## GaAl7O12 (R-3), (3-2-12) surface
r²SCAN results
surface energy: 1.9 J/m2

## Fe4Pt5 (#139), (301) face
r²SCAN results
surface energy: 1.8 J/m2

## Pd4Cu3 (#12), (10-1) face
r²SCAN results
remark: perhaps lowered by a distortion
surface energy: 1.6 J/m2

## cadmium iodide (#122), (211) face
r2SCAN+rVV10 results
remark: perhaps lowered by a distortion
surface energy: 0.3 J/m2

## tetragonal Mn3Ge, (100) face
r²SCAN results
surface energy: 1.6 J/m2

## CdIn2GeN4 (#31), (110) face
r2SCAN+rVV10 results
surface energy: 1.6 J/m2

## CuMg2InTe4 (I-42m), (102) surface
r2SCAN+rVV10 results
surface energy: 0.5 J/m2

## MnAl2O4 spinel (Fd-3m), (311) surface
r2SCAN+U results
remark: may be polar
surface energy: 1.8 J/m2